HSE06 gives CoIr3Sb4Te4 [R3, no. 146] (-2.4% (0001) biaxial strain) a lowest ω_opt(Γ) (< 0 if imaginary) of 94.92 cm-1.

HISS predicts that V2Al [Cmcm] (+1% biaxial strain in the (010) plane) has a calculated electronic band gap of 0.00 eV.

HSE06 gives La3AuZn2 [P4/mmm] a near-Fermi-level density of states (DOS, window half-width ≈ 0.2 eV) of 0.728 states/eV per atom.

r²SCAN predicts that TlZnF3 [Pm-3m, no. 221] has a lowest ω_opt(Γ) (< 0 if imaginary) of 80.40 cm-1, a directionally averaged lattice thermal conductivity κL at room temperature of 2.119 W/mK and a directionally averaged lattice thermal conductivity at room temperature without isotope scattering of 2.127 W/mK.